| Compound | Space group | System | Functional | Result |
|---|---|---|---|---|
| 3C-carborundum | F4̄3m | Pt substituting for Si, 3C polytype, charge +1, spin 1/2, about C1 symmetry, nucleus: Si with 4 C at 1.86 to 1.88 Å, 3.12 Å from the atom with the most spin | HSE | net spin on the atom (in its Voronoi cell) 0.016 electrons; net s spin on the atom (in its PAW sphere) -0.001 electrons; net p spin on the atom (in its PAW sphere) -0.004 electrons; net d spin on the atom (in its PAW sphere) 0.010 electrons |
| monoclinic HfO2 | P21/c | Ag on Hf's site, charge -2, spin 1/2, about C1 symmetry, nucleus: Hf with 7 O at 1.99 to 2.27 Å, 3.7 Å from the atom with the most spin | DD-PBE0 on HSE06 geometries | net spin on the atom (in its Voronoi cell) 0.004 electrons |